Simulation summary

the gas-phase silylation SiH(CH3)3 + SiH4 → CH3Si(CH3)2SiH3 + H2 | transition-state theory with Eckart tunneling on CCSD(T)//ωB97X-D3(BJ) (remark: not checked against measurements) | log10 of the rate constant in cm³ molecule⁻¹ s⁻¹ (100 °C, high-pressure limit) -57.1 | log10 of the rate constant in cm³ molecule⁻¹ s⁻¹ (200 °C, high-pressure limit) -47.7 | log10 of the rate constant in cm³ molecule⁻¹ s⁻¹ (300 °C, high-pressure limit) -41.5 | log10 of the rate constant in cm³ molecule⁻¹ s⁻¹ (400 °C, high-pressure limit) -37.1
abstraction reaction RhH(CO)4 + H → Rh(CO)4 + H2 in the gas phase | transition-state theory with Eckart tunneling on CCSD(T)//ωB97X-D3(BJ) (remark: not checked against measurements; its basis overbinds saddles with such heavy atoms, so the barrier is probably too low) | log10 of the rate constant in cm³ molecule⁻¹ s⁻¹ (100 °C, high-pressure limit) -10.6 | log10 of the rate constant in cm³ molecule⁻¹ s⁻¹ (200 °C, high-pressure limit) -10.5 | log10 of the rate constant in cm³ molecule⁻¹ s⁻¹ (300 °C, high-pressure limit) -10.4 | log10 of the rate constant in cm³ molecule⁻¹ s⁻¹ (400 °C, high-pressure limit) -10.3
the gas-phase addition OsO4 + SiH4 → OsH(O)3(SiH3O) | transition-state theory with Eckart tunneling on ωB97M-V//ωB97X-D3(BJ) (remark: not checked against measurements; may be far slower at low pressure) | log10 of the rate constant in cm³ molecule⁻¹ s⁻¹ (100 °C, high-pressure limit) -32.2 | log10 of the rate constant in cm³ molecule⁻¹ s⁻¹ (200 °C, high-pressure limit) -28.0 | log10 of the rate constant in cm³ molecule⁻¹ s⁻¹ (300 °C, high-pressure limit) -25.2 | log10 of the rate constant in cm³ molecule⁻¹ s⁻¹ (400 °C, high-pressure limit) -23.2
the gas-phase abstraction Rh(acac)(cod) + OH → Rh(CH3C(O)CHC(CH2)O)(cod) + H2O, acac: acetylacetonate, cod: 1,5-cyclooctadiene | transition-state theory with Eckart tunneling on r2SCAN-D4//ωB97X-D3(BJ) (remark: not checked against measurements; part of the path wasn't followed, so the barrier may be higher; overstated, as the saddle lies below the reactants) | log10 of the rate constant in cm³ molecule⁻¹ s⁻¹ (100 °C, high-pressure limit) -9.7 | log10 of the rate constant in cm³ molecule⁻¹ s⁻¹ (200 °C, high-pressure limit) -10.5 | log10 of the rate constant in cm³ molecule⁻¹ s⁻¹ (300 °C, high-pressure limit) -11.1 | log10 of the rate constant in cm³ molecule⁻¹ s⁻¹ (400 °C, high-pressure limit) -11.4
gas-phase proton-transfer reaction Zn(CH3)2 + HI → Zn(CH3)I + CH4 | transition-state theory with Eckart tunneling on ωB97M-V//ωB97X-D3(BJ) (remark: this method missed its lab check on rates) | log10 of the rate constant in cm³ molecule⁻¹ s⁻¹ (100 °C, high-pressure limit) -17.9 | log10 of the rate constant in cm³ molecule⁻¹ s⁻¹ (200 °C, high-pressure limit) -16.8 | log10 of the rate constant in cm³ molecule⁻¹ s⁻¹ (300 °C, high-pressure limit) -16.0 | log10 of the rate constant in cm³ molecule⁻¹ s⁻¹ (400 °C, high-pressure limit) -15.4
gas-phase reaction Si(CH3)3(NHSi(CH3)3) + Si(OH)(OSiH3)3 → Si(OH)(CH3)3 + Si(CH3)3(NHSi(OSiH3)3), second reactant: a molecular model of a lone silanol; surface modeled: silica | transition-state theory with Eckart tunneling on PBE0-D3(BJ)//ωB97X-D3(BJ) (remark: not checked against measurements) | log10 of the rate constant in cm³ molecule⁻¹ s⁻¹ (100 °C, high-pressure limit) -32.5 | log10 of the rate constant in cm³ molecule⁻¹ s⁻¹ (200 °C, high-pressure limit) -29.8 | log10 of the rate constant in cm³ molecule⁻¹ s⁻¹ (300 °C, high-pressure limit) -28.0 | log10 of the rate constant in cm³ molecule⁻¹ s⁻¹ (400 °C, high-pressure limit) -26.6
the gas-phase oxidative addition Rh(acac) + CH4 → RhH(acac)(CH3), acac: acetylacetonate | transition-state theory with Eckart tunneling on ωB97M-V//ωB97X-D3(BJ) (remark: this method missed its lab check on rates; a ground state's spin is unsure; needs a change of spin, so may be far slower; overstated, as the saddle lies below the reactants; may be far slower at low pressure) | log10 of the rate constant in cm³ molecule⁻¹ s⁻¹ (100 °C, singlet path, high-pressure limit) -12.6 | log10 of the rate constant in cm³ molecule⁻¹ s⁻¹ (200 °C, singlet path, high-pressure limit) -12.7 | log10 of the rate constant in cm³ molecule⁻¹ s⁻¹ (300 °C, singlet path, high-pressure limit) -12.8 | log10 of the rate constant in cm³ molecule⁻¹ s⁻¹ (400 °C, singlet path, high-pressure limit) -12.8
AlH(CH3)2 + BCl3 → AlH(CH3)Cl + BCl2CH3 (gas-phase ligand exchange) | transition-state theory with Eckart tunneling on CCSD(T)//ωB97X-D3(BJ) (remark: not checked against measurements; overstated, as the saddle lies below the reactants) | log10 of the rate constant in cm³ molecule⁻¹ s⁻¹ (100 °C, high-pressure limit) -16.6 | log10 of the rate constant in cm³ molecule⁻¹ s⁻¹ (200 °C, high-pressure limit) -16.2 | log10 of the rate constant in cm³ molecule⁻¹ s⁻¹ (300 °C, high-pressure limit) -15.9 | log10 of the rate constant in cm³ molecule⁻¹ s⁻¹ (400 °C, high-pressure limit) -15.6
gas-phase protolysis Ru(C2H5)Cp(CO)2 + H2O2 → Ru(OOH)Cp(CO)2 + C2H6 | transition-state theory with Eckart tunneling on PBE0-D3(BJ)//ωB97X-D3(BJ) (remark: the same calculation in ωB97M-V missed its lab check on rates) | log10 of the rate constant in cm³ molecule⁻¹ s⁻¹ (100 °C, high-pressure limit) -40.7 | log10 of the rate constant in cm³ molecule⁻¹ s⁻¹ (200 °C, high-pressure limit) -35.2 | log10 of the rate constant in cm³ molecule⁻¹ s⁻¹ (300 °C, high-pressure limit) -31.6 | log10 of the rate constant in cm³ molecule⁻¹ s⁻¹ (400 °C, high-pressure limit) -29.0
gas-phase reaction MoO2Br2 + SiH3NHSiH3 → MoO(N(SiH3)2)(OH)Br2, second reactant: a molecular model of an imide bridge; surface modeled: silicon nitride | transition-state theory with Eckart tunneling on CCSD(T)//ωB97X-D3(BJ) (remark: not checked against measurements; its basis overbinds saddles with such heavy atoms, so the barrier is probably too low) | log10 of the rate constant in cm³ molecule⁻¹ s⁻¹ (100 °C, high-pressure limit) -30.1 | log10 of the rate constant in cm³ molecule⁻¹ s⁻¹ (200 °C, high-pressure limit) -27.2 | log10 of the rate constant in cm³ molecule⁻¹ s⁻¹ (300 °C, high-pressure limit) -25.2 | log10 of the rate constant in cm³ molecule⁻¹ s⁻¹ (400 °C, high-pressure limit) -23.8
gas-phase ligand exchange Ir(MeCp)(chd) + Al(CH3)3 → Ir(CH3)(chd) + Al(MeCp)(CH3)2, chd: 1,3-cyclohexadiene | transition-state theory with Eckart tunneling on r2SCAN-D4//ωB97X-D3(BJ) (remark: not checked against measurements; in ωB97M-V at 300 °C it's limited by the products' separation, so only an upper bound) | log10 of the rate constant in cm³ molecule⁻¹ s⁻¹ (100 °C, high-pressure limit) -31.3 | log10 of the rate constant in cm³ molecule⁻¹ s⁻¹ (200 °C, high-pressure limit) -26.5 | log10 of the rate constant in cm³ molecule⁻¹ s⁻¹ (300 °C, high-pressure limit) -23.5 | log10 of the rate constant in cm³ molecule⁻¹ s⁻¹ (400 °C, high-pressure limit) -21.9
the gas-phase protolysis Zn(C2H5)2 + HCl → Zn(C2H5)Cl + C2H6 | transition-state theory with Eckart tunneling on ωB97M-V//ωB97X-D3(BJ) (remark: this method missed its lab check on rates) | log10 of the rate constant in cm³ molecule⁻¹ s⁻¹ (100 °C, high-pressure limit) -16.7 | log10 of the rate constant in cm³ molecule⁻¹ s⁻¹ (200 °C, high-pressure limit) -16.0 | log10 of the rate constant in cm³ molecule⁻¹ s⁻¹ (300 °C, high-pressure limit) -15.5 | log10 of the rate constant in cm³ molecule⁻¹ s⁻¹ (400 °C, high-pressure limit) -15.1
gas-phase protolysis MoH2Cp2 + HI → MoH2CpI + CpH | transition-state theory with Eckart tunneling on r2SCAN-D4//ωB97X-D3(BJ) (remark: the same calculation in ωB97M-V missed its lab check on rates) | log10 of the rate constant in cm³ molecule⁻¹ s⁻¹ (100 °C, high-pressure limit) -23.9 | log10 of the rate constant in cm³ molecule⁻¹ s⁻¹ (200 °C, high-pressure limit) -21.3 | log10 of the rate constant in cm³ molecule⁻¹ s⁻¹ (300 °C, high-pressure limit) -19.9 | log10 of the rate constant in cm³ molecule⁻¹ s⁻¹ (400 °C, high-pressure limit) -18.9
the gas-phase ligand exchange RuOF4 + Al(CH3)3 → RuO(CH3)F3 + Al(CH3)2F | transition-state theory with Eckart tunneling on PBE0-D3(BJ)//ωB97X-D3(BJ) (ωB97X-V for some structures) (remark: not checked against measurements; overstated, as the saddle lies below the reactants) | log10 of the rate constant in cm³ molecule⁻¹ s⁻¹ (100 °C, high-pressure limit) -11.1 | log10 of the rate constant in cm³ molecule⁻¹ s⁻¹ (200 °C, high-pressure limit) -11.8 | log10 of the rate constant in cm³ molecule⁻¹ s⁻¹ (300 °C, high-pressure limit) -12.2 | log10 of the rate constant in cm³ molecule⁻¹ s⁻¹ (400 °C, high-pressure limit) -12.5
gas-phase reaction between IrH(CO)4 and OH yielding Ir(CO)4 and H2O by abstraction | transition-state theory with Eckart tunneling on PW6B95-D3(BJ)//ωB97X-D3(BJ) (remark: not checked against measurements; overstated, as the saddle lies below the reactants; strong spin-orbit coupling is left out) | log10 of the rate constant in cm³ molecule⁻¹ s⁻¹ (100 °C, high-pressure limit) -10.9 | log10 of the rate constant in cm³ molecule⁻¹ s⁻¹ (200 °C, high-pressure limit) -11.1 | log10 of the rate constant in cm³ molecule⁻¹ s⁻¹ (300 °C, high-pressure limit) -11.2 | log10 of the rate constant in cm³ molecule⁻¹ s⁻¹ (400 °C, high-pressure limit) -11.3
MoCl4 + SiH2I2 → MoCl3I + SiH2ClI (gas-phase ligand exchange) | transition-state theory with Eckart tunneling on PBE0-D3(BJ)//ωB97X-D3(BJ) (remark: not checked against measurements) | log10 of the rate constant in cm³ molecule⁻¹ s⁻¹ (100 °C, high-pressure limit) -22.5 | log10 of the rate constant in cm³ molecule⁻¹ s⁻¹ (200 °C, high-pressure limit) -20.9 | log10 of the rate constant in cm³ molecule⁻¹ s⁻¹ (300 °C, high-pressure limit) -19.8 | log10 of the rate constant in cm³ molecule⁻¹ s⁻¹ (400 °C, high-pressure limit) -19.0
the gas-phase oxidative addition Ir(hfac)(CO)2 + H2 → IrH2(hfac)(CO)2, hfac: hexafluoroacetylacetonate | transition-state theory with Eckart tunneling on PW6B95-D3(BJ)//ωB97X-D3(BJ) (remark: the same calculation in ωB97M-V missed its lab check on rates; may be far slower at low pressure) | log10 of the rate constant in cm³ molecule⁻¹ s⁻¹ (100 °C, high-pressure limit) -25.9 | log10 of the rate constant in cm³ molecule⁻¹ s⁻¹ (200 °C, high-pressure limit) -22.9 | log10 of the rate constant in cm³ molecule⁻¹ s⁻¹ (300 °C, high-pressure limit) -20.9 | log10 of the rate constant in cm³ molecule⁻¹ s⁻¹ (400 °C, high-pressure limit) -19.5
the gas-phase protolysis MoO2Br2 + H2O2 → MoO2(OOH)Br + HBr | transition-state theory with Eckart tunneling on PW6B95-D3(BJ)//ωB97X-D3(BJ) (remark: the same calculation in ωB97M-V missed its lab check on rates) | log10 of the rate constant in cm³ molecule⁻¹ s⁻¹ (100 °C, high-pressure limit) -21.5 | log10 of the rate constant in cm³ molecule⁻¹ s⁻¹ (200 °C, high-pressure limit) -20.1 | log10 of the rate constant in cm³ molecule⁻¹ s⁻¹ (300 °C, high-pressure limit) -19.2 | log10 of the rate constant in cm³ molecule⁻¹ s⁻¹ (400 °C, high-pressure limit) -18.5
gas-phase ligand exchange Nb((CH3)3CN)(N(CH3)2)3 + AlH3 → NbH((CH3)3CN)(N(CH3)2)2 + AlH2(N(CH3)2) | transition-state theory with Eckart tunneling on r2SCAN-D4//ωB97X-D3(BJ) (remark: not checked against measurements; in ωB97M-V at 300 °C it's limited by collisions, so only an upper bound; overstated, as the saddle lies below the reactants; the pair may be trapped as a complex) | log10 of the rate constant in cm³ molecule⁻¹ s⁻¹ (100 °C, high-pressure limit) -9.4 | log10 of the rate constant in cm³ molecule⁻¹ s⁻¹ (200 °C, high-pressure limit) -9.3 | log10 of the rate constant in cm³ molecule⁻¹ s⁻¹ (300 °C, high-pressure limit) -9.3 | log10 of the rate constant in cm³ molecule⁻¹ s⁻¹ (400 °C, high-pressure limit) -9.2
the gas-phase protolysis IrCp(CO)2 + HCOOH → Ir(HCOO)(CO)2 + CpH | transition-state theory with Eckart tunneling on PBE0-D3(BJ)//ωB97X-D3(BJ) (remark: the same calculation in ωB97M-V missed its lab check on rates; part of the path wasn't followed, so the barrier may be higher) | log10 of the rate constant in cm³ molecule⁻¹ s⁻¹ (100 °C, high-pressure limit) -26.5 | log10 of the rate constant in cm³ molecule⁻¹ s⁻¹ (200 °C, high-pressure limit) -24.1 | log10 of the rate constant in cm³ molecule⁻¹ s⁻¹ (300 °C, high-pressure limit) -22.5 | log10 of the rate constant in cm³ molecule⁻¹ s⁻¹ (400 °C, high-pressure limit) -21.3
gas-phase proton-transfer reaction SiH(CH3)3 + HCOOH → Si(CH3)3(OCHO) + H2 | transition-state theory with Eckart tunneling on CCSD(T)//ωB97X-D3(BJ) (remark: the same calculation in ωB97M-V missed its lab check on rates) | log10 of the rate constant in cm³ molecule⁻¹ s⁻¹ (100 °C, high-pressure limit) -31.7 | log10 of the rate constant in cm³ molecule⁻¹ s⁻¹ (200 °C, high-pressure limit) -28.1 | log10 of the rate constant in cm³ molecule⁻¹ s⁻¹ (300 °C, high-pressure limit) -25.7 | log10 of the rate constant in cm³ molecule⁻¹ s⁻¹ (400 °C, high-pressure limit) -24.0
the gas-phase reaction HfCpCl3 + cyclo[OSiH2OSiH2OSiH2OSiH2] → Hf(OSiH2OSiH2OSiH2OSiH2Cl)CpCl2, second reactant: a molecular model of a siloxane ring of four Si; surface modeled: silica | transition-state theory with Eckart tunneling on ωB97M-V//ωB97X-D3(BJ) (remark: not checked against measurements; part of the path wasn't followed, so the barrier may be higher) | log10 of the rate constant in cm³ molecule⁻¹ s⁻¹ (100 °C, high-pressure limit) -25.5 | log10 of the rate constant in cm³ molecule⁻¹ s⁻¹ (200 °C, high-pressure limit) -23.7 | log10 of the rate constant in cm³ molecule⁻¹ s⁻¹ (300 °C, high-pressure limit) -22.5 | log10 of the rate constant in cm³ molecule⁻¹ s⁻¹ (400 °C, high-pressure limit) -21.7
the gas-phase reaction CH3CH2OH + Si(O)(OSiH3)3 → CH2CH2OH + Si(OH)(OSiH3)3, second reactant: a molecular model of a non-bridging oxygen, which is an Si-O radical; surface modeled: silica | transition-state theory with Eckart tunneling on PW6B95-D3(BJ)//ωB97X-D3(BJ) (remark: not checked against measurements; overstated, as the saddle lies below the reactants) | log10 of the rate constant in cm³ molecule⁻¹ s⁻¹ (100 °C, high-pressure limit) -13.2 | log10 of the rate constant in cm³ molecule⁻¹ s⁻¹ (200 °C, high-pressure limit) -13.9 | log10 of the rate constant in cm³ molecule⁻¹ s⁻¹ (300 °C, high-pressure limit) -14.3 | log10 of the rate constant in cm³ molecule⁻¹ s⁻¹ (400 °C, high-pressure limit) -14.5
silyl-transfer reaction MoO2I2 + SiH4 → MoO2(SiH3)I + HI in the gas phase | transition-state theory with Eckart tunneling on PW6B95-D3(BJ)//ωB97X-D3(BJ) (remark: not checked against measurements) | log10 of the rate constant in cm³ molecule⁻¹ s⁻¹ (100 °C, high-pressure limit) -34.3 | log10 of the rate constant in cm³ molecule⁻¹ s⁻¹ (200 °C, high-pressure limit) -29.7 | log10 of the rate constant in cm³ molecule⁻¹ s⁻¹ (300 °C, high-pressure limit) -26.6 | log10 of the rate constant in cm³ molecule⁻¹ s⁻¹ (400 °C, high-pressure limit) -24.5